{"compound": "tetragonal LaMoO4", "space_group": "I4_1/amd", "method": "MACE-MPA-0 (machine-learned potential)", "volume per atom [A^3/atom]": 16.9}
{"compound": "tetragonal MnFe5Ni6", "space_group": "P4/mmm", "system": "Co-for-Ni substitution (Co_Ni) (site 1 of 3), 16.7% Co", "method": "HSE06", "D(E) averaged from about 0.4 eV below to about 0.4 eV above EF [states/eV per atom]": 0.333, "DOS spin polarization near EF [%]": -35.92, "net spin magnetisation per cell [μ_B]": 25.93, "largest local magnetic moment (spin contribution) [μ_B]": 3.958}
{"compound": "beta-MnSe", "method": "HSE06", "net magnetization [μB/atom]": 2.50}
{"compound": "BaCaZnAs2", "space_group": "Cmc21", "system": "(110) surface, 8.4 Å film", "method": "r2SCAN", "E_surf [J m⁻²]": 0.85}
{"compound": "monoclinic MnBSi", "space_group": "P2_1/m", "system": "(010) surface plane, 7.1 Å film", "method": "r2SCAN", "remark": "doubtful", "E_surf [J m⁻²]": 2.18}
{"compound": "trigonal GaB2P2Sb", "space_group": "P3m1", "system": "(11-20) surface plane, 7.2 Å film", "method": "HSEsol", "ionization energy [eV]": 5.31}
{"compound": "BaAl2Se2Te2", "space_group": "Cccm", "method": "HSE06+BSE", "index of refraction at 589 nm (excitons included)": 2.673}
{"compound": "rock-salt SnTe", "space_group": "Fm-3m", "system": "(11-20) surface, 4.4 Å film", "method": "r2SCAN", "remark": "doubtful: it includes the strain energy of another functional's geometry", "E_surf [J m⁻²]": 0.17}